optB88-vdW predicts that tetragonal Sc₄HfTiNb₂Ge₄ (I4̄2m, No. 121) has a theoretical E_gap of 0.00 eV.
r2SCAN gives the (100) surface plane of tetragonal CaMgCu intermetallic (P4/nmm, No. 129) (8.5 Å thick film) an E_surf of 0.78 J/m^2.
PBEsol gives a neutral vacant In site (VIn) (site 1 of 5) in monoclinic In₅AlNP₅ (Cm, No. 8) (24-atom simulation cell) (remark: doubtful: it relaxed to a cell whose proportions differ from the given one's by over 8%) a cell spin magnetic moment of 1.962 μ_B and a maximum atom-resolved spin moment of 0.490 μ_B.
SOGGA gives the (100) surface of Sr2CuGe2O7 (P-421m) (4.1 Å film) a magnetization M of 0.08 Bohr magnetons per atom.
HSE12 gives a neutral vacant La site (VLa) (next to 1 Ir) in orthorhombic La₅IrGa₂ intermetallic (Pbam, No. 55) (32-atom simulation cell) a density of states within about 0.4 eV of the Fermi energy of 0.666 states/eV per atom.
PBEsol+DMFT predicts that ScFe4Ga (F-43m) has a max. long-lived d moment (PM state) of 1.440 μ_B and a largest instantaneous d-shell magnetic moment of 2.203 μ_B.
HSE06 gives a neutral vacant Ga site (VGa) (site 1 of 2) in orthorhombic Ga₃AlP₂Sb₂ (Cmm2, No. 35) (32-atom simulation cell) a theoretical widest gap in the density of states around EF of 0.238 eV and a theoretical HOMO-LUMO energy gap ΔEHL of 0.000 eV.
HSE06 predicts that rhombohedral chromium tungsten nitride CrWN₂ (R3m, No. 160) (remark: not the ground state) has a density of states within about 0.2 eV of the Fermi energy of 0.319 states/eV per atom, a spin polarization around the Fermi energy of -3.87 % and a maximum atom-resolved spin moment of 2.904 μ_B.
PBEsol+SOC predicts that MnPd2O6 (P-31m) has a maximum atom-resolved spin moment of 2.712 μ_B and a maximum on-site orbital magnetic moment (absolute value) of 0.020 μ_B.
SG4 gives the (11-20) surface of Ba2AuCuAs2 (P-6m2) (11.0 Å film) an EA of 3.10 eV.
r2SCAN+D3(BJ) predicts that the (100) surface plane of orthorhombic ordered Mg₀.₅Zn₀.₅S (Pnma, No. 62) (9.4 Å thick film) has an EA of 3.06 eV.
PBEsol gives monoclinic Pb₃TeO₄I₂ (C2, No. 5) a theoretical widest gap in the density of states around EF of 1.681 eV and a theoretical HOMO-LUMO energy gap ΔEHL of 1.681 eV.
rev-vdW-DF2 predicts that neutral F at an interstitial site (Fᵢ) in trigonal lithium hafnium bromide Li₂HfBr₆ (P3̄1m, No. 162) (27-atom simulation cell) has a largest atomic shift in the host crystal of 1.041 angstrom.
WC predicts that the (001) surface plane of monoclinic TiAgIn intermetallic (C2/m, No. 12) (9.6 Å thick film) (remark: doubtful: it includes the strain energy of another functional's geometry) has an E_surf of 1.22 J/m^2.
PBEsol gives hexagonal tantalum niobium vanadium nitride Ta₂NbVN₄ (P6̄m2, No. 187) a Hill shear modulus of 246.2 GPa, a VRH Young's modulus of 597.6 GPa, an elastic tensor component C11 of 639.9 GPa, an elastic tensor component C12 of 205.1 GPa, an elastic tensor component C13 of 150.4 GPa and an elastic tensor component C33 of 855.4 GPa.
HSE06 predicts that Ti incorporated on the Al sublattice (TiAl) in CsCl-type RhAl (1 out of 16) has a density of states within about 0.4 eV of the Fermi energy of 0.262 states/eV per atom.
HSE06 predicts that the (100) surface plane of orthorhombic indium manganese fluoride InMnF₃ (Ama2, No. 40) (4.1 Å thick film) (remark: not the ground state) has an E_surf of 0.17 J/m^2.
PBEsol predicts that tetragonal TiCo₈ intermetallic (I4/mmm, No. 139) has a ΔHf of -0.09 eV per atom.
r2SCAN gives a neutral Ba-on-Sr antisite in BaSr4Ca4 (I4/mmm) (27-atom cell) a density of states within about 0.4 eV of the Fermi energy of 1.226 states/eV per atom.
r2SCAN predicts that the (100) surface plane of monoclinic KGeF₃ (P2₁/m, No. 11) (13.5 Å thick film) has an ionization potential (IP) of 5.37 eV.
SCAN gives L21 NbCo₂Ga a theoretical E_gap of 0.00 eV.
PBEsol predicts that the (100) surface plane of tetragonal Sr₄Sb₂O (I4mm, No. 107) (4.9 Å thick film) has an EA of 1.73 eV.
r2SCAN predicts that monoclinic aluminum gallium titanium oxide Al₃GaTi₂O₁₀ (Cm, No. 8) has a theoretical density of 4.052 g/cm^3, a mean distance to the closest neighbouring atom of 1.861 angstrom, a unit-cell edge length a of 9.468 angstrom, a unit cell dimension b of 3.608 angstrom, a cell length c of 9.751 angstrom and a β (conventional cell) of 90.49 degrees.
PET-OMAD-S (machine-learned potential) predicts that a neutral vacant Sn site (VSn) (next to 3 Cu) in triclinic Sr₃CuSn₃ intermetallic (P1̄, No. 2) (28-atom cell, chemical potentials of the pure elements) has a defect formation enthalpy ΔHf of 1.76 eV.
HSE06 gives the (110) surface of Mg2IrZn2 (C2/c) (8.5 Å film) a density of states within about 0.2 eV of the Fermi energy of 0.293 states/eV per atom.
r2SCAN gives the (110) surface plane of monoclinic RhAuGa₃ intermetallic (C2/m, No. 12) (8.7 Å thick film) a mean distance to the closest neighbouring atom of 2.511 angstrom, a film thickness (nucleus to nucleus) of 7.291 angstrom and a separation of the closest pair of atoms of 2.442 angstrom.
PET-OMat-S (machine-learned potential) gives tetragonal Ta₃IrRu₃Al intermetallic (I4mm, No. 107) a mean atomic volume of 15.5 Å3/atom.
LDA predicts that the (110) surface plane of tetragonal Ni₄AgAl₅ intermetallic (P4/mmm, No. 123) (8.1 Å thick film) has a density of states within about 0.2 eV of the Fermi energy of 0.458 states/eV per atom.
LDA+U predicts that SrNiO3 (P63mc) has a mh* (harmonic average over directions) of 1.763 m_0.
PBEsol gives Gd incorporated on the Ti sublattice (GdTi) (12-fold site) in tetragonal titanium selenide Ti₅Se₄ (I4/m, No. 87) (1 out of 15) a density of states within about 0.4 eV of the Fermi energy of 0.794 states/eV per atom, a spin polarization around the Fermi energy of -3.01 %, a cell spin magnetic moment of 7.894 μ_B and a maximum atom-resolved spin moment of 6.998 μ_B.
PBEsol predicts that orthorhombic barium tungsten oxide Ba₂WO₅ (Pnma, No. 62) has a ΔHf of -2.79 eV per atom.
PBEsol gives neutral antisite Cu on the Mg sublattice (CuMg) in trigonal Mg₃Y₃Au₂Cu intermetallic (P31m, No. 157) (27-atom simulation cell) a density of states within about 0.4 eV of the Fermi energy of 0.768 states/eV per atom.